First-principles data

Crystal	Space group	System	Theory	Result
Sc₂LuNdO₆	Ibca	-	HSE06	a-axis lattice thermal conductivity at 300 K (BTE, HSE06) 2.48 W/m-K; phononic thermal conductivity κph parallel to the crystallographic b axis at 300 K from the BTE at the HSE06 level 3.26 W/m-K; HSE06 lattice thermal conductivity κ_lat in the c direction at 300 K from the phonon Boltzmann equation 2.92 W/m-K; HSE06 BTE mean free path Λ50 at 50% thermal conductivity accumulation at 300 K 34.3 nm; mean phonon thermal conductivity κph at 300 K for isotopically pure material (Boltzmann transport, HSE06) 2.89 W/m-K; relative weight of the four-phonon channel in the scattering of phonons that carry heat, from HSE06-based Boltzmann transport at 300 K 7.0 %
Sn₂Sr₆NF	Fm3̄m	-	r2SCAN	heat of formation -1.34 eV per atom
MnCaSiS₄	Ama2	-	HSE06	calculated band gap 3.61 eV
Bi₂GeO₅	Cmc2₁	(311) facet	r2SCAN	surface energy 0.78 J m⁻²